Simulation summary

AuRh2La5 (Fmmm), neutral rhodium vacancy (VRh) (site 1 of 2), periodic cell with 32 atoms | HISS | DOS near EF (about ±0.4 eV): 0.920 states/eV per atom
Ni3AuC (Pm-3m) | DFT (r2SCAN) | DOS near EF (about ±0.4 eV): 0.797 states/eV per atom | spin polarisation of the electronic states near the Fermi level: -13.45 % | largest local spin magnetic moment μ_spin: 0.258 μ_B
D0c AlPt3, magnesium-on-aluminum substitution (MgAl), 25% Mg-doped | DFT (PBEsol) | DOS near EF (about ±0.4 eV): 0.623 states/eV per atom
GaTi (P-1), neutral hydrogen in an interstitial position (H_i), periodic cell with 32 atoms | DFT (r2SCAN) | DOS near EF (about ±0.4 eV): 0.670 states/eV per atom
ZnIr3V2 (P4/mmm), copper-on-zinc substitution (Cu_Zn), site fraction 1/4 | hybrid DFT (HSE06) | DOS near EF (about ±0.4 eV): 0.615 states/eV per atom
Mg3Y3CuZnGa (P3), neutral Y interstitial, 27-atom cell | hybrid DFT (HSE06) | DOS near EF (about ±0.4 eV): 0.492 states/eV per atom
Zr3Sb4 (I4/mmm), scandium-on-zirconium substitution (ScZr) (14-fold site), site fraction 1/15 | DFT (r2SCAN) | DOS near EF (about ±0.4 eV): 0.466 states/eV per atom
Ti4Co3 (R-3) | vdW-DF2 | DOS near EF (about ±0.4 eV): 1.179 states/eV per atom | spin polarisation of the electronic states near the Fermi level: 8.19 % | largest local spin magnetic moment μ_spin: 0.454 μ_B
MgTiRh4Zn2 (P4/mmm), Ga substituting for Zn (site 1 of 2), 1 in 8 | r2SCAN+SOC | DOS near EF (about ±0.4 eV): 0.351 states/eV per atom
SnCu3 (P6_3/mmc), iridium-on-copper substitution (IrCu), site fraction 1/18 | DFT (LDA) | DOS near EF (about ±0.4 eV): 0.313 states/eV per atom
AuTi6As2 (P31m), neutral titanium vacancy (VTi) (6-fold site), periodic cell with 27 atoms | r2SCAN+SOC | DOS near EF (about ±0.4 eV): 0.838 states/eV per atom
Sn6Ta6La (P6/mmm) | HSE12 | DOS near EF (about ±0.4 eV): 0.228 states/eV per atom
Cu3Au-type Ni3Pt, copper-on-nickel substitution (CuNi), site fraction 1/24 | hybrid DFT (HSE06) (remark: doubtful: the cell isn't fully relaxed) | DOS near EF (about ±0.4 eV): 0.376 states/eV per atom | spin polarisation of the electronic states near the Fermi level: -56.85 % | total spin moment per cell: 24.7 μ_B | largest local spin magnetic moment μ_spin: 1.211 μ_B
Pt2Sn2TaSe10 (P-3m1), neutral tin on the platinum site (SnPt), periodic cell with 45 atoms | rev-vdW-DF2 | DOS near EF (about ±0.4 eV): 0.226 states/eV per atom
ditantalum silicide (I4/mcm), titanium-on-tantalum substitution (TiTa), site fraction 1/16 | r2SCAN+D3(BJ) | DOS near EF (about ±0.4 eV): 0.541 states/eV per atom
Pt9Sc2Y (P4/mmm), neutral platinum vacancy (VPt) (site 4 of 4), periodic cell with 24 atoms | DFT (r2SCAN) | DOS near EF (about ±0.4 eV): 0.593 states/eV per atom
HfV3Al2C2 (P3m1), neutral V vacancy (site 3 of 3), 32-atom cell | DFT (r2SCAN) | DOS near EF (about ±0.4 eV): 0.493 states/eV per atom
LaPdGaN (P4/nmm), neutral N vacancy, 32-atom cell | DFT (r2SCAN) | DOS near EF (about ±0.4 eV): 0.372 states/eV per atom
CuNi6Ir (P4/mmm), iron-on-nickel substitution (FeNi) (next to 4 Ir and 8 Ni), site fraction 1/24 | DFT (r2SCAN) | DOS near EF (about ±0.4 eV): 1.006 states/eV per atom | spin polarisation of the electronic states near the Fermi level: -46.58 % | largest local spin magnetic moment μ_spin: 2.992 μ_B
Al3Ni3Ru2Si2 (Amm2) | DFT (PBEsol) | DOS near EF (about ±0.4 eV): 0.332 states/eV per atom | G_Hill: 97.28 GPa | VRH Young's modulus: 252.2 GPa | frequency of the highest optical mode at Γ in the computed cell: 406.6 cm^-1 | ν_VRH: 0.296 | aggregate compressional wave velocity VP: 6.853 km s⁻¹
Co12MoNb2Ta (I4mm), neutral molybdenum on the niobium site (MoNb) (site 1 of 2), periodic cell with 32 atoms | DFT (PBEsol) | DOS near EF (about ±0.4 eV): 0.961 states/eV per atom
SnMo6Se8 (R-3) | mBEEF | DOS near EF (about ±0.4 eV): 0.449 states/eV per atom
Pd5RuGeSi2 (Amm2), neutral germanium on the palladium site (GePd) (site 3 of 3), periodic cell with 36 atoms | MS1 | DOS near EF (about ±0.4 eV): 0.349 states/eV per atom
Rh6BaSi4 (P-6m2), germanium-on-silicon substitution (GeSi) (9-fold site), site fraction 1/12 | DFT (PBEsol) | DOS near EF (about ±0.4 eV): 0.371 states/eV per atom
Cr3WZr2 (R-3m) | DFT (LDA) | DOS near EF (about ±0.4 eV): 0.796 states/eV per atom
Rh3AuZn4 (Pmmm), Ni substituting for Zn (next to 4 Au and 4 Rh), 1 in 16 | r2SCAN+rVV10 | DOS near EF (about ±0.4 eV): 0.434 states/eV per atom
Zn4AuZr (P6/mmm), neutral zinc vacancy (VZn), periodic cell with 36 atoms | DFT (r2SCAN) | DOS near EF (about ±0.4 eV): 0.384 states/eV per atom
Ga2AlN2As (P3m1), Zn substituting for Al (3-fold site), 1 in 6 | DFT (PBEsol) | DOS near EF (about ±0.4 eV): 0.110 states/eV per atom
AlCuTi (P-6m2), neutral copper on the aluminum site (CuAl), periodic cell with 36 atoms | r2SCAN+rVV10 | DOS near EF (about ±0.4 eV): 0.747 states/eV per atom
Ti6Ir7Al16 (Fm-3m) | r2SCAN+D3(BJ)-ATM+SOC (remark: doubtful) | DOS near EF (about ±0.4 eV): 0.502 states/eV per atom
ZrScSr2O6 (C2/m) | hybrid DFT (HSE06) | DOS near EF (about ±0.4 eV): 0.661 states/eV per atom
4Hb-tantalum(IV) sulfide, rhodium-on-tantalum substitution (RhTa) (site 1 of 2), site fraction 1/12 | r2SCAN+D3(BJ) | DOS near EF (about ±0.4 eV): 0.476 states/eV per atom